DFT results

## (100) monoclinic LiCaGaN2 surface (P21/c), LiGa-terminated, with N beneath
DFT (r2SCAN) results
surface energy per unit area: 1.16 J/m2

## SrZr(PO4)2 (P-1), (010) surface, ending in Sr over O
DFT (r2SCAN) results
surface energy per unit area: 0.67 J/m2

## (100) monoclinic C4H10N2O10Zn surface (C2/c), O-terminated, with 2 H beneath
r2SCAN+rVV10 results
surface energy per unit area: 0.18 J/m2

## (100) t-HfO2 surface, terminated by a half-occupied layer of HfO2, with HfO2 beneath
DFT (r2SCAN) results
surface energy per unit area: 1.48 J/m2

## (211) cubic MoAl12 surface (Im-3), terminated by a half-occupied layer of Al, with Al beneath
DFT (r2SCAN) results
surface energy per unit area: 1.29 J/m2

## CsLa(SO4)2 (P21/c), (10-1) surface, ending in Cs (out of CsLaO) over O, O, O, S, LaO (out of CsLaO) and 2 O
DFT (r2SCAN) results
surface energy per unit area: 0.30 J/m2

## (110) chalcopyrite MgGeSb2 surface, Sb-terminated, with MgGe beneath
r2SCAN+rVV10 results
surface energy per unit area: 0.64 J/m2

## (100) monoclinic La3SnO3 surface (C2/m), O-terminated, with Sn beneath
DFT (r2SCAN) results
surface energy per unit area: 0.65 J/m2

## (110) monoclinic Pd2Se surface (C2/c), Se-terminated, with Pd beneath
DFT (r2SCAN) results
surface energy per unit area: 0.72 J/m2

## (100) tetragonal BaMg2Sn2 surface (P4/nmm), BaMg2Sn2-terminated, with BaMg2Sn2 beneath
DFT (r2SCAN) results
surface energy per unit area: 0.71 J/m2

## (001) orthorhombic Sr3Hf2O7 surface (Ccce), terminated by 2 O, with Sr3Hf2O3 beneath
DFT (r2SCAN) results
surface energy per unit area: 1.18 J/m2

## CuSbF6 (Fm-3m), (110) surface, ending in 2 F over CuSbF2
DFT (r2SCAN) results
surface energy per unit area: 0.28 J/m2

## YTi2O5 (Pmmn), (111) surface, ending in O over O, O and TiO
DFT (r2SCAN) results
surface energy per unit area: 1.04 J/m2

## (001) tetragonal SrZnBi2 surface (I4/mmm), terminated by a half-occupied layer of Bi, with Sr beneath
r2SCAN+rVV10 results
surface energy per unit area: 0.83 J/m2

## SmAuAl (Pnma), (100) surface, ending in Sm over Al
DFT (r2SCAN) results
surface energy per unit area: 1.34 J/m2

## (100) orthorhombic Cu2SnSeS2 surface (Cmc21), CuS-terminated, with SnSe beneath
DFT (r2SCAN) results
surface energy per unit area: 0.31 J/m2

## ScTi2Cu4 (I4/mmm), (101) surface, ending in half a plane of Sc over Cu
DFT (r2SCAN) results
surface energy per unit area: 2.12 J/m2

## (10-11) rhombohedral Ca3Ag2Al7 surface (R-3m), terminated by a half-occupied layer of Ca, with Al beneath
DFT (r2SCAN) results
surface energy per unit area: 1.00 J/m2

## (100) tetragonal Ti4VRh3 surface (I4/mmm), Ti4VRh3-terminated, with Ti4VRh3 beneath
DFT (r2SCAN) results
surface energy per unit area: 2.32 J/m2

## (001) orthorhombic ZrPtSi surface (Pnma), Pt-terminated, with Si beneath
DFT (r2SCAN) results
surface energy per unit area: 2.21 J/m2

## Ca9Ge3N2 (P-3m1), (0001) surface, ending in Ge over 3 Ca
DFT (r2SCAN) results
surface energy per unit area: 0.67 J/m2

## (10-14) rhombohedral MgNi4O8 surface (R-3m), terminated by a half-occupied layer of Ni, with 2 O beneath
r2SCAN+U results
surface energy per unit area: 1.75 J/m2

## steedeite (NaMn2H2Si3BO11), (010) facet, O-terminated, with 2 O beneath
r2SCAN+U results
surface energy per unit area: 0.72 J/m2

## (001) monoclinic In2Cr3O8 surface (C2/m), terminated by a half-occupied layer of O, with a half-occupied layer of Cr, a half-occupied layer of O and In beneath
DFT (r2SCAN) results
surface energy per unit area: 1.31 J/m2

## (0001) rhombohedral CdSn2As2 surface (R-3m), Sn-terminated, with As beneath
r2SCAN+rVV10 results
surface energy per unit area: 0.51 J/m2

## (11-1) monoclinic PdAu2F8 surface (P21/c), terminated by a half-occupied layer of F, with F (out of AuF), Au (out of AuF), a half-occupied layer of F and F beneath
DFT (r2SCAN) results
surface energy per unit area: 0.30 J/m2

## (103) tetragonal LaOCl surface (P4/nmm), Cl-terminated, with LaO beneath
DFT (r2SCAN) results
surface energy per unit area: 0.60 J/m2

## (013) orthorhombic Ba3Al2Sn2 surface (Immm), Ba-terminated, with Al beneath
DFT (r2SCAN) results
surface energy per unit area: 0.69 J/m2

## (010) orthorhombic Ti2B3 surface (Cmcm), Ti-terminated, with B beneath
DFT (r2SCAN) results
surface energy per unit area: 2.47 J/m2

## BaLaAgTe3 (Cmcm), (130) surface, ending in Ag over BaTe
r2SCAN+rVV10 results
surface energy per unit area: 0.50 J/m2

## MnRhSi (Pnma), (001) surface, ending in Mn over Si
DFT (r2SCAN) results
surface energy per unit area: 1.93 J/m2

## (103) tetragonal CaLaSn surface (I4/mmm), terminated by a half-occupied layer of Ca, with La beneath
DFT (r2SCAN) results
surface energy per unit area: 0.98 J/m2